Simulation summary

freestanding anatase (I41/amd) TiO<sub>2</sub> (100) slab with 8 cation layers, 2×1 cell, with 2 × (O replaced by 2 F) on each face per 72 Å² cell by one-shot HSE06 on r2SCAN+rVV10 orbitals and geometries (remark: not checked against measurements; these methods wrongly put other TiO2 phases below rutile) => energy relative to the bulk rutile (P42/mnm) phase and free HF and H2O at 0 K -89.6 meV per cation, excess energy of the underlying bulk polymorph over bulk rutile (P42/mnm) -90.5 meV per cation